First-principles data

Within HSE, a Si vacancy near the interface of nitrided SiO2 on Si0.75Ge0.25(110) strained to Si (in the Si0.75Ge0.25, 2.7 Å away from interface 1, site bonded to 2 germanium and 2 silicon atoms) (remark: one site in one model; this method missed its lab check) is found to have a Fermi-contact term A_iso for Si-29, atom of highest spin density, q = -1 of -410.3 MHz.